Computed values

Task: estimate the r2SCAN+rVV10 result for ZnV2O2F8 (P-1).
Answer: average net Bader charge per Zn atom 1.58 e, average net Bader charge per V atom 2.44 e, average net Bader charge per O atom -0.60 e and average net Bader charge per F atom -0.66 e

Q: What does r2SCAN give for W5Ir6Pt intermetallic (Immm)?
A: The Drude plasma frequency is 3.94 eV, the square root of the mean-square Fermi velocity is 4.24 ×10⁵ m/s, the ρλ is 14.8 ×10⁻¹⁶ Ω m², the ħω_p,min is 3.10 eV, the ħω_p (max) is 4.88 eV and the ρ0λ along the best axis is 9.81 ×10⁻¹⁶ Ω m².